| Compound | Space group | Case | Theory | Result |
|---|---|---|---|---|
| Y2Ir6AlB3 | P-6m2 | - | GGA-PBEsol | E_form -0.7 eV atom⁻¹ |
| trigonal K2Mg2Si2O7(10-10) | P-31m | 13.2 Å thin film | GGA-PBEsol | calculated band gap E_g 3.3 eV |
| Fr4RbBr5 | Immm | (100) surface, 5.1 Å film | HSEsol | ionization potential (IP) 6.2 eV |
| hexagonal intermetallic Mg6ZnAl | P-6m2 | neutral Al_Zn defect, periodic cell with 48 atoms | r²SCAN | density of states within about 0.4 eV of the Fermi energy 0.364 states/eV per atom |